beta-lead monoxide in Pbcm, neutral O vacancy defect (Vac$_\text{O}$), 32-atom cell, Pb-rich
functional: LDA
remark: doubtful: it includes the strain energy of another functional's geometry
formation energy E$_f$: 1.07 eV

ordered Si$_{0.5}$Ge$_{0.5}$ in R3m, neutral Ge vacancy defect (Vac$_\text{Ge}$) (next to 1 Ge and 3 Si), 32-atom cell, Ge-rich
functional: PBE
remark: doubtful
formation energy E$_f$: 2.96 eV

Ta$_2$LuYO$_8$ in C2, neutral Y self-interstitial (Y$_\text{i}$), 24-atom cell, from the pure elements
functional: SevenNet-0 (machine-learned potential)
formation energy E$_f$: 3.79 eV

hexagonal yttria in P$\bar{3}$m1, neutral Y self-interstitial (Y$_\text{i}$), 30-atom cell, Y-rich
functional: MACE-MPA-0 (machine-learned potential)
formation energy E$_f$: 4.49 eV

Si3Ge3N8 in R3, neutral Ge-on-Si antisite, 28-atom cell, from the pure elements
functional: PBEsol
formation energy E$_f$: 2.30 eV

Ge5Si7 in Cm, neutral Ge vacancy (site 2 of 5), 24-atom cell, Ge-rich
functional: SevenNet-0 (machine-learned potential)
formation energy E$_f$: 2.08 eV

Ga$_2$S$_2$Te in I4$_1$md, neutral Te vacancy defect (Vac$_\text{Te}$), 30-atom cell, from the pure elements
functional: PBE
remark: doubtful: it includes the strain energy of another functional's geometry
formation energy E$_f$: 1.80 eV

Sn3GeSi2N8 in Pm, neutral Si vacancy (site 1 of 2), 28-atom cell, from the pure elements
functional: LAK
remark: doubtful: it includes the strain energy of another functional's geometry
formation energy E$_f$: 10.19 eV

cubic Laves phase Pd$_2$Sr in Fd$\bar{3}$m, neutral Pd vacancy defect (Vac$_\text{Pd}$), 24-atom cell, Pd-rich
functional: PET-OMat-S (machine-learned potential)
formation energy E$_f$: 1.65 eV

Pb₄SSeTe₂ in Pmm2, No. 25, neutral sulfur-on-selenium antisite defect (S_Se), 32 atoms per supercell, pure elements as reference
functional: r2SCAN+rVV10
remark: doubtful: it includes the strain energy of another functional's geometry
formation energy E$_f$: 0.03 eV

ordered InP$_{0.125}$Sb$_{0.875}$ in P1, neutral Sb vacancy defect (Vac$_\text{Sb}$) (site 5 of 7), 32-atom cell, from the pure elements
functional: PBE
remark: doubtful: it includes the strain energy of another functional's geometry
formation energy E$_f$: 1.43 eV

MgGaInO$_4$ in R3m, neutral In-on-Ga antisite (In$_\text{Ga}$), 28-atom cell, from the pure elements
functional: PBE
formation energy E$_f$: 1.32 eV

WTaSe$_4$ in P$\bar{6}$m2, neutral W vacancy defect (Vac$_\text{W}$), 24-atom cell, from the pure elements
functional: PET-OMAD-S (machine-learned potential)
remark: doubtful: it includes the strain energy of another functional's geometry
formation energy E$_f$: 4.48 eV

ZnBa$_2$Ge$_2$O$_7$ in P$\bar{4}$2$_1$m, neutral Ba vacancy defect (Vac$_\text{Ba}$), 24-atom cell, from the pure elements
functional: r²SCAN
formation energy E$_f$: 10.76 eV

rock-salt cadmium(II) oxide, neutral O vacancy defect (Vac$_\text{O}$), 32-atom cell, O-rich
functional: r2SCAN+D4
remark: doubtful: it includes the strain energy of another functional's geometry
formation energy E$_f$: 3.44 eV

Pb$_5$Sb in R32, neutral Pb-on-Sb antisite (Pb$_\text{Sb}$), 24-atom cell, Pb-rich
functional: MACE-MPA-0 (machine-learned potential)
formation energy E$_f$: 0.08 eV

Hg$_2$SiO$_4$ in Fddd, neutral O vacancy defect (Vac$_\text{O}$), 28-atom cell, from the pure elements
functional: MACE-MPA-0+D3(BJ) (machine-learned potential)
formation energy E$_f$: 3.45 eV

ordered Ge$_{0.5}$Si$_{0.5}$O$_2$ in P2$_1$, neutral O vacancy defect (Vac$_\text{O}$) (site 2 of 4), 24-atom cell, from the pure elements
functional: PBEsol+D3(BJ)
remark: doubtful: it includes the strain energy of another functional's geometry
formation energy E$_f$: 3.03 eV

Li5Cl4Br in I4/mmm, neutral Li vacancy (next to 6 Cl), 50-atom cell, from the pure elements
functional: r²SCAN
formation energy E$_f$: 5.11 eV

CsGeBr2I in Pm, neutral Br-on-I antisite, 30-atom cell, from the pure elements
functional: PBEsol
formation energy E$_f$: -0.39 eV

AlGaN2 in R-3m, neutral Ga vacancy, 28-atom cell, from the pure elements
functional: MACE-MPA-0 (machine-learned potential)
formation energy E$_f$: 2.14 eV

ordered W$_{0.5}$Mo$_{0.5}$N in P3m1, neutral W vacancy defect (Vac$_\text{W}$) (site 1 of 2), 32-atom cell, from the pure elements
functional: PBEsol
formation energy E$_f$: 0.49 eV

ordered Si$_{0.5}$Ge$_{0.25}$Sn$_{0.25}$ in Pmm2, neutral Si-on-Ge antisite (Si$_\text{Ge}$), 32-atom cell, from the pure elements
functional: PET-OMat-S (machine-learned potential)
formation energy E$_f$: 0.09 eV

Mo$_3$WS$_4$Te$_4$ in Pm, neutral Mo vacancy defect (Vac$_\text{Mo}$) (site 2 of 3), 24-atom cell, from the pure elements
functional: rev-vdW-DF2
formation energy E$_f$: 3.55 eV

Al$_4$RhIr in I4/mmm, neutral Rh vacancy defect (Vac$_\text{Rh}$), 24-atom cell, from the pure elements
functional: PET-OMat-S (machine-learned potential)
formation energy E$_f$: 2.95 eV

TiAl$_2$MgO$_6$ in P$\bar{3}$m1, neutral O vacancy defect (Vac$_\text{O}$) (next to 1 Al), 40-atom cell, from the pure elements
functional: MACE-MPA-0 (machine-learned potential)
formation energy E$_f$: 5.68 eV

CuPt-ordered GaP$_{0.5}$As$_{0.5}$, neutral Ga-on-P antisite (Ga$_\text{P}$), 28-atom cell, from the pure elements
functional: SCAN
remark: doubtful: it includes the strain energy of another functional's geometry
formation energy E$_f$: 2.64 eV

TiRbPBr$_2$ in P$\bar{6}$m2, neutral Br-on-P antisite (Br$_\text{P}$), 35-atom cell, from the pure elements
functional: PBE
formation energy E$_f$: -1.60 eV

Cu$_3$Li in I4/mmm, neutral Cu vacancy defect (Vac$_\text{Cu}$) (site 2 of 2), 32-atom cell, Cu-rich
functional: PBE
formation energy E$_f$: 0.94 eV

ScCu3Se3 in R-3, neutral Sc vacancy, 28-atom cell, from the pure elements
functional: LAK
remark: doubtful: it includes the strain energy of another functional's geometry
formation energy E$_f$: 3.82 eV

Li$_3$PS$_2$Se$_2$ in P$\bar{4}$2$_1$m, neutral S vacancy defect (Vac$_\text{S}$), 32-atom cell, from the pure elements
functional: LDA
remark: doubtful: it includes the strain energy of another functional's geometry
formation energy E$_f$: 1.60 eV

vysotskite (PdS) in P42/m, neutral Pd vacancy (site 1 of 3), 32-atom cell, Pd-rich
functional: r²SCAN
formation energy E$_f$: 2.66 eV